1. the reaction Rh(cod)(Cp)* → Rh(cyclo[CCH2CH2CHCHCH2CH2CH])(Cp)* + H* on Rh(211), cod: 1,5-cyclooctadiene: harmonic transition-state theory on optB88-vdW//rev-vdW-DF2 (remark: the same calculation in rev-vdW-DF2 missed its lab check on barriers; an adsorbate's ring lies on the surface, and has nearly left its metal) decadic logarithm of the forward rate coefficient in s⁻¹ at 200 °C 9.5, decadic logarithm of the forward rate coefficient in s⁻¹ at 300 °C 10.2, decadic logarithm of the forward rate coefficient in s⁻¹ at 400 °C 10.6, base-10 logarithm of the per-site reverse rate constant in s⁻¹ at 300 °C and unit coverages -4.4
2. reaction Pt(CH2CHCH2)2* → Pt(CH2CHCH2)* + CH2CHCH2* on Si-terminated PtSi(011) (axes b < a < c) precovered with 3.8 CH2CHCH2 per nm², supercell area of 1.58 nm²: harmonic transition-state theory on rev-vdW-DF2 (remark: this method missed its lab check on clean surfaces' barriers; the layer rearranges into a higher form than its reference, and a lower one may exist; no saddle, and the path may rise further; may be too fast, as any rise to the separated fragments isn't counted) decadic logarithm of the forward rate coefficient in s⁻¹ at 200 °C 8.8, decadic logarithm of the forward rate coefficient in s⁻¹ at 300 °C 9.7, decadic logarithm of the forward rate coefficient in s⁻¹ at 400 °C 10.2
3. reaction Ru(Me-amd)2(CO)2* → Ru(CH3NC(CH3)NCH2)(Me-amd)(CO)2* + H* on Ru(10-15) precovered with 5.9 O per nm², 1.69 nm² cell, Me-amd: N,N'-dimethylacetamidinate: harmonic transition-state theory on RPBE//rev-vdW-DF2 (remark: the layer rearranges into a higher form than its reference, and a lower one may exist; the search may have missed a lower arrangement of the layer; may be too fast, as any rise to the separated fragments isn't counted; the reactant is unbound in this method, so this means little) decadic logarithm of the forward rate coefficient in s⁻¹ at 200 °C 3.5, decadic logarithm of the forward rate coefficient in s⁻¹ at 300 °C 5.1, decadic logarithm of the forward rate coefficient in s⁻¹ at 400 °C 6.3
4. the reaction Al(CH3CH(CH2)CH3)(Cp)* → Al(Cp)* + CH3CH(CH2)CH3* on Al-terminated NiAl(100): harmonic transition-state theory on r2SCAN+rVV10//rev-vdW-DF2 (remark: the same calculation in rev-vdW-DF2 missed its lab check on barriers; an adsorbate's ring lies on the surface, and has nearly left its metal) decadic logarithm of the forward rate coefficient in s⁻¹ at 200 °C 7.7, decadic logarithm of the forward rate coefficient in s⁻¹ at 300 °C 8.5, decadic logarithm of the forward rate coefficient in s⁻¹ at 400 °C 9.1, base-10 logarithm of the per-site reverse rate constant in s⁻¹ at 300 °C and unit coverages 5.1
5. step cyclo[C(CH₃)(SiI₃)CHCHCHCH]* → (C5H4CH3)* + SiI₃* on Si-terminated ZrSi₂(021) (axes c < a < b): harmonic transition-state theory on optB88-vdW//rev-vdW-DF2 (remark: the same calculation in rev-vdW-DF2 missed its lab check on barriers) decadic logarithm of the forward rate coefficient in s⁻¹ at 200 °C 4.3, decadic logarithm of the forward rate coefficient in s⁻¹ at 300 °C 6.1, decadic logarithm of the forward rate coefficient in s⁻¹ at 400 °C 7.3, base-10 logarithm of the per-site reverse rate constant in s⁻¹ at 300 °C and unit coverages -6.7, log₁₀ of the surface reaction probability per collision from the gas phase at 300 °C -2.5
6. the reaction Ir(C2H4)2(Cp)* → Ir(C2H4)(Cp)* + C2H4* on Ir(111) precovered with 1.9 (Cp) per nm², 1.61 nm² cell: harmonic transition-state theory on rev-vdW-DF2 (remark: this method missed its lab check on clean surfaces' barriers; the layer has a lower arrangement that the search missed; the barrier may be too high, as the path starts above the reactants' lowest state; may be too fast, as any rise to the separated fragments isn't counted) decadic logarithm of the forward rate coefficient in s⁻¹ at 200 °C -0.8, decadic logarithm of the forward rate coefficient in s⁻¹ at 300 °C 1.6, decadic logarithm of the forward rate coefficient in s⁻¹ at 400 °C 3.2, common logarithm of the reaction probability per surface collision from the gas phase at 300 °C, layer blocking not included -7.4
7. reaction Al(N(CH3)2)(CH3O)* → Al(N(CH3)2)* + CH3O* on Al-terminated D023-ZrAl3(110): harmonic transition-state theory on rev-vdW-DF2 (remark: this method missed its lab check on barriers) decadic logarithm of the forward rate coefficient in s⁻¹ at 200 °C 4.9, decadic logarithm of the forward rate coefficient in s⁻¹ at 300 °C 6.4, decadic logarithm of the forward rate coefficient in s⁻¹ at 400 °C 7.4, base-10 logarithm of the per-site reverse rate constant in s⁻¹ at 300 °C and unit coverages 7.8
8. reaction MoO2(acac)2* → MoO2(CH3C(O)CC(CH3)O)(acac)* + H* on Mo(110) precovered with 1.7 acac per nm², 1.75 nm² cell, acac: acetylacetonate: harmonic transition-state theory on r2SCAN+rVV10//rev-vdW-DF2 (remark: the same calculation in rev-vdW-DF2 missed its lab check on clean surfaces' barriers; the barrier may be too high, as the path starts above the reactants' lowest state; the layer rearranges into a higher form than its reference, and a lower one may exist; the search may have missed a lower arrangement of the layer; may be too fast, as any rise to the separated fragments isn't counted) decadic logarithm of the forward rate coefficient in s⁻¹ at 200 °C 5.9, decadic logarithm of the forward rate coefficient in s⁻¹ at 300 °C 7.3, decadic logarithm of the forward rate coefficient in s⁻¹ at 400 °C 8.2, common logarithm of the reaction probability per surface collision from the gas phase at 300 °C, layer blocking not included 0.0
9. surface reaction NH₃(ads) + I(ads) → NH₂(ads) + HI(ads) on Co/Si-terminated CoSi₂(110): harmonic transition-state theory on r2SCAN+rVV10//rev-vdW-DF2 (remark: the same calculation in rev-vdW-DF2 missed its lab check on barriers) log10 of the forward rate constant in s⁻¹ at 200 °C, per site at unit coverages -3.0, log10 of the forward rate constant in s⁻¹ at 300 °C, per site at unit coverages -0.4, log10 of the forward rate constant in s⁻¹ at 400 °C, per site at unit coverages 1.5, base-10 logarithm of the per-site reverse rate constant in s⁻¹ at 300 °C and unit coverages 8.2
10. surface reaction Ru(CH₂C(CH)CH₂)(ads) → Ru(ads) + CH₂C(CH)CH₂(ads) on RuAl(110), Al/Ru-terminated: harmonic transition-state theory on r2SCAN+rVV10//rev-vdW-DF2 (remark: the same calculation in rev-vdW-DF2 missed its lab check on barriers; the barrier may be far too high, as the path may not begin at the reactant's lowest pose; the slab's lower magnetic state isn't used) decadic logarithm of the forward rate coefficient in s⁻¹ at 200 °C 1.0, decadic logarithm of the forward rate coefficient in s⁻¹ at 300 °C 3.0, decadic logarithm of the forward rate coefficient in s⁻¹ at 400 °C 4.5, base-10 logarithm of the per-site reverse rate constant in s⁻¹ at 300 °C and unit coverages 7.8
11. dissociation step AlH(N(CH₃)₃)(ad) → AlH(ad) + N(CH₃)₃(ad) on the Al-terminated Ni₂Al₃(101̄1) slab: harmonic transition-state theory on optB88-vdW//rev-vdW-DF2 (remark: the same calculation in rev-vdW-DF2 missed its lab check on barriers) decadic logarithm of the forward rate coefficient in s⁻¹ at 200 °C 7.3, decadic logarithm of the forward rate coefficient in s⁻¹ at 300 °C 8.4, decadic logarithm of the forward rate coefficient in s⁻¹ at 400 °C 9.2, base-10 logarithm of the per-site reverse rate constant in s⁻¹ at 300 °C and unit coverages 6.9
12. reaction Ni(CH2CHCH2)(Cp)* → Ni(CH2CHCH2)* + (Cp)* on Ni/Si-terminated NiSi(111) precovered with 2.6 N(CH3)2 per nm², supercell area of 1.16 nm²: harmonic transition-state theory on optB88-vdW//rev-vdW-DF2 (remark: the same calculation in rev-vdW-DF2 missed its lab check on clean surfaces' barriers; the layer rearranges into a higher form than its reference, and a lower one may exist; the barrier may be too high, as the path starts above the reactants' lowest state; may be too fast, as any rise to the separated fragments isn't counted) decadic logarithm of the forward rate coefficient in s⁻¹ at 200 °C 4.4, decadic logarithm of the forward rate coefficient in s⁻¹ at 300 °C 5.9, decadic logarithm of the forward rate coefficient in s⁻¹ at 400 °C 6.9
13. reaction CpH* → (Cp)* + H* on Al/Cu-terminated η2-CuAl(001) (axes b < c < a): harmonic transition-state theory on optB88-vdW//rev-vdW-DF2 (remark: the same calculation in rev-vdW-DF2 missed its lab check on barriers) decadic logarithm of the forward rate coefficient in s⁻¹ at 200 °C 6.0, decadic logarithm of the forward rate coefficient in s⁻¹ at 300 °C 7.3, decadic logarithm of the forward rate coefficient in s⁻¹ at 400 °C 8.3, base-10 logarithm of the per-site reverse rate constant in s⁻¹ at 300 °C and unit coverages 6.3, log₁₀ of the surface reaction probability per collision from the gas phase at 300 °C 0.0
14. the reaction Al(N(CH3)2)3I* → Al(N(CH3)2)2I* + N(CH3)2* on Al/Cu-terminated θ-CuAl2(101): harmonic transition-state theory on r2SCAN+rVV10//rev-vdW-DF2 (remark: the same calculation in rev-vdW-DF2 missed its lab check on barriers) decadic logarithm of the forward rate coefficient in s⁻¹ at 200 °C 11.7, decadic logarithm of the forward rate coefficient in s⁻¹ at 300 °C 11.9, decadic logarithm of the forward rate coefficient in s⁻¹ at 400 °C 12.1, base-10 logarithm of the per-site reverse rate constant in s⁻¹ at 300 °C and unit coverages 4.0
15. SiIN(CH₃)₂(a) → SiN(CH₃)₂(a) + I(a) on Ti₅Si₃(0001)-Si/Ti: harmonic transition-state theory on RPBE//rev-vdW-DF2 (remark: the program warned about an electronic state) decadic logarithm of the forward rate coefficient in s⁻¹ at 200 °C 3.6, decadic logarithm of the forward rate coefficient in s⁻¹ at 300 °C 5.2, decadic logarithm of the forward rate coefficient in s⁻¹ at 400 °C 6.3, base-10 logarithm of the per-site reverse rate constant in s⁻¹ at 300 °C and unit coverages -2.4
16. the reaction Ti(N(CH3)2)3(Cp)* → Ti(N(CH3)2)3* + (Cp)* on Si-terminated C54-TiSi2(111) precovered with 4.4 I per nm², 1.82 nm² cell: harmonic transition-state theory on RPBE//rev-vdW-DF2 (remark: the layer rearranges into a higher form than its reference, and a lower one may exist; only an estimate, as no saddle converged; may be too fast, as any rise to the separated fragments isn't counted; the reactant is unbound in this method, so this means little) decadic logarithm of the forward rate coefficient in s⁻¹ at 200 °C -19.0, decadic logarithm of the forward rate coefficient in s⁻¹ at 300 °C -13.8, decadic logarithm of the forward rate coefficient in s⁻¹ at 400 °C -10.1